DFT results

Within GGA-PBEsol, HfCs2Br2Cl3I (space group Fmm2) is found to have a direction-averaged optical dielectric constant of 3.348 and a static refractive index n(0) averaged over directions of 1.830.
MnB3 (space group C2/m) was studied in WC, where its D(E) averaged from about 0.4 eV below to about 0.4 eV above EF equals 0.357 states/eV per atom, its spin polarization around the Fermi energy equals -2.61 % and its largest single-site spin moment (m_max) equals 0.927 μ_B.
Within r²SCAN, a neutral iron-on-cobalt antisite defect in Ni2CoFe (space group P4/mmm) (vs. pure elements, 32 atoms/cell) (remark: doubtful: it includes the strain energy of another functional's geometry) is found to have a defect formation energy of 0.1 eV.
CuPt2 (space group Pnma) was studied in PET-OMAD-S (machine-learned potential), where its cell volume per atom equals 14 Å³ per atom.
Within HSE, InCuPtMg (110) (space group F-43m) (d_slab = 9.0 Å) (remark: doubtful: it includes the strain energy of another functional's geometry) is found to have a surface energy σ of 1.0 J m⁻².
AgNiPt4 (110) (space group P4/mmm) (d_slab = 5.8 Å) was studied in BEEF-vdW, where its E_vac − EF equals 5.5 eV.
Within r2SCAN+SOC, the (10-10) surface of LaCuGa (space group P-62m) (12.2 Å film) is found to have a D(E) averaged from about 0.2 eV below to about 0.2 eV above EF of 0.715 states/eV per atom.
NbTa3Zn2N8 (space group R-3m) was studied in mBEEF (remark: doubtful: the cell and its end members may not have kept one structure), where its formation energy referenced to the Fd-3m phases of ZnTa2N4 and ZnNb2N4 equals 0.221 meV atom⁻¹.
Within HSE, HP-SnPdLa (10-10) (d_slab = 13.1 Å) (remark: doubtful: it includes the strain energy of another functional's geometry) is found to have a surface energy σ of 1.1 J m⁻².
Within HSE, a (110) thin film of AlGaCo2 (≈8 Å thick, Al → In substitution at the outermost Al sites) (remark: doubtful) is found to have a D(E) averaged from about 0.2 eV below to about 0.2 eV above EF of 0.314 states/eV per atom.
Within r²SCAN, indium replacing zinc in Zn2Pd2SrBa (space group P-3m1) (on 1 of 8 sublattice sites) is found to have a D(E) averaged from about 0.4 eV below to about 0.4 eV above EF of 0.420 states/eV per atom.
Sn2Zn2AgCu3S8 (space group P1) was studied in r2SCAN+SOC, where its cell volume per atom equals 21 Å³ per atom.
Within HSE, chromium replacing copper in chalcopyrite AlCuS2 (space group I-42d) (on 1 of 10 sublattice sites) is found to have a unit cell dimension a of 5.365 angstrom, a unit-cell parameter c of 10.48 angstrom, a mean distance between the dopant and its 4 nearest neighbours of 2.453 angstrom and a per-atom volume change ΔV/V0 of 0.951 %.
TiHfSi (101) (space group P4/nmm) (d_slab = 9.9 Å) was studied in WC (remark: doubtful: it includes the strain energy of another functional's geometry), where its surface energy σ equals 2.7 J m⁻².
Within HSE, a neutral tantalum-on-tungsten antisite defect (14-fold site) in W6Ta5Hf (space group C2/m) (vs. pure elements, 24 atoms/cell) (remark: doubtful: it includes the strain energy of another functional's geometry) is found to have a defect formation energy of 0.1 eV.
Within HISS+SOC, In2PtRhBa (100) (space group P4/nmm) (d_slab = 4.6 Å) is found to have a computed band gap of 0.0 eV.
Within r2SCAN+SOC, Sn6CuAu5 (10-10) (space group P-31m) (d_slab = 19.3 Å) is found to have an E_vac − EF of 4.6 eV.
Within DFT-LDA, BiSn3Cu4 (space group Pmm2) is found to have a D(E) averaged from about 0.4 eV below to about 0.4 eV above EF of 0.374 states/eV per atom.
The neutral nitrogen vacancy (site 3 of 4) in Al2InN2P (space group Cm) (cell size N_atoms = 36) was studied in mBEEF, where its computed widest DOS gap near the Fermi level EF equals 0.856 eV and its computed energy gap between occupied and unoccupied states equals 0.000 eV.
Within HSE, a (010) thin film of FeSr2BaO5 (ca. 12 Å thick, in the ordered crystal's own setting, outermost O sites occupied by Se) is found to have a largest single-site spin moment (m_max) of 4.045 μ_B.
Within HSE, GaAl2N3 (space group C2/m) is found to have a unit cell dimension a of 12.61 angstrom, a length of lattice vector b of 2.894 angstrom and a unit-cell parameter c of 5.794 angstrom.
scheelite-type MoEuO4 (001) (d_slab = 5.8 Å) was studied in HSE, where its electron affinity (EA) equals 3.2 eV.
Within PET-OMat-S (machine-learned potential), a neutral platinum-on-magnesium antisite defect in Ga2Pt3Mg2 (space group R-3m) (vs. pure elements, 28 atoms/cell) is found to have a defect formation energy of 1.0 eV.
Within vdW-DF3-opt2, BiIn (space group P4/nmm) is found to have a D(E) averaged from about 0.4 eV below to about 0.4 eV above EF of 0.391 states/eV per atom.